formula & space group & system & theory & remark & isotropic ²⁹Si hyperfine coupling a [MHz] & axial ²⁹Si hyperfine coupling b (A∥ = a + 2b) [MHz] \\
\hline
Si & - & complex of B at a substitutional site and Co at an interstitial site, charge 0, spin 1, about C3v symmetry, nucleus: Si with 4 Si at 2.35 to 2.36 Å, 4.54 Å from the atom with the most spin, mean of 3 alike & DD-PBE0 on HSE06 geometries & the isotropic part lacks core polarization & -3.78 & -0.63 \\
3C-SiC & #216 & Si-site vacancy, 3C polytype, charge -1, spin 3/2, about Td symmetry, nucleus: Si with 4 C at 1.88 to 1.89 Å, 4.65 Å from the atom with the most spin, mean of 12 alike & DD-PBE0 on HSE06 geometries & the isotropic part lacks core polarization & -1.21 & -0.31 \\
α-quartz SiO$_2$ & #154 & complex of a substitutional Al impurity at the Si site and a substitutional Ge impurity at the Si site, charge 0, spin 1/2, about C1 symmetry, nucleus: Si with 4 O at 1.60 to 1.62 Å, 3.89 Å from the atom with the most spin & r²SCAN on HSE06 geometries & HSE06, which gave the structure, may spread the hole too far; the isotropic part lacks core polarization & 11.1 & -0.64 \\
beta-Si3N4 & P63/m & Mg on Si's site next to a vacancy of N, charge 0, spin 1/2, on the N site with 3 Si at a mean 1.73 Å, about Cs symmetry, nucleus: Si with 3 N at 1.69 Å, 3.42 Å from the atom with the most spin & DD-PBE0 on HSE06 geometries & this charge is never the stable one; the isotropic part lacks core polarization & -125 & -18.5 \\